First-principles data

GaVC2 (P3m1), +2.4% biaxial strain in the (0001) plane; PBEsol; lattice constant a 3.475 Å; lattice constant c 9.162 Å; density 5.015 g/cm³; mean distance to the nearest neighbour 1.972 Å; shortest distance from Ga to its first shell of neighbours 2.020 Å; longest distance from Ga to its first shell of neighbours 2.144 Å
Zn2SSe (R-3m), on the lattice of Sn2SSe; PBE+SOC (remark: doubtful); density of states within about 0.2 eV of the Fermi level 0.319 states/eV per atom
monoclinic HfCl4 (hafnium tetrachloride) (P2/c); PBE+D3(BJ); lowest optical phonon at the zone centre (negative if imaginary) 39.30 cm⁻¹; mean electronic relative permittivity 3.242; long-wavelength refractive index (mean over directions) 1.800
monoclinic Rb2V2O5F2 (C2/c); PBE+U; volume 20 Å³/atom
orthorhombic WTiS4 (Imma), under 5 GPa pressure; GFN1-xTB (tight binding); volume 16 Å³/atom
tetragonal BaAl2ZrO6 (P4/mmm); MACE-MPA-0 (machine-learned potential); shear modulus (Hill average) 109.6 GPa; Young's modulus (Hill average) 272.2 GPa; elastic constant C11 286.4 GPa; elastic constant C12 153.6 GPa; elastic constant C13 100.5 GPa; elastic constant C33 298.6 GPa
HfTi3O8 (Cm), +1.2% biaxial strain in the (001) plane; PBEsol; volume 13 Å³/atom
monoclinic ordered Ni2Ge0.25Si0.75 (Pm), uniaxial strain ∥ [001]: -3.6%; PBE (remark: doubtful); energy relative to the unstrained cell 9.432 meV/atom
trigonal SnSi5C6 (P3m1), uniaxial strain ∥ [0001]: -2%; PET-OMat-S (machine-learned potential); volume 11 Å³/atom
orthorhombic KLiTa2O6 (Amm2); PBE; lattice constant a 7.951 Å; lattice constant b 5.633 Å; lattice constant c 5.745 Å; density 6.504 g/cm³; mean distance to the nearest neighbour 2.020 Å
trigonal Ba2ZrTiS6 (P-3m1), -1.2% (11-20) biaxial strain; rev-vdW-DF2; energy relative to the unstrained cell 2.488 meV/atom; mean in-plane stress, positive in tension -1.358 GPa
ScBi2FeO6 (R3), +1% biaxial strain in the (0001) plane, other dimensions held; PBEsol; mean distance to the nearest neighbour 2.064 Å; shortest distance from O to its first shell of neighbours 1.962 Å; longest distance from O to its first shell of neighbours 2.526 Å
Sr2HgCrS4 (P4/mmm), +3% shear strain between [001] and [100]; PBEsol; magnetic moment 0.0 μB/atom
orthorhombic GaAl2Sb2As (Imm2), +1.5% (001) biaxial strain; r²SCAN; longest distance from Ga to its first shell of neighbours 2.665 Å; strain normal to the (001) plane -1.409 %
hexagonal AuAg3In2 (P-6m2); r²SCAN; density of states within about 0.2 eV of the Fermi level 0.217 states/eV per atom
hexagonal ordered NaMg0.5Cd0.5 (P63/mmc); PBE; volume 28 Å³/atom